Crystal & Space group & Case & Functional & Mean Ga–neighbor distance (3 nearest neighbors) [Å] & Mean Al–neighbor distance (3 nearest neighbors) [Å] \\
\hline
InAlGaN2Sb & #8 & 2 + 2 superlattice & PBEsol & 1.922 & 1.868 \\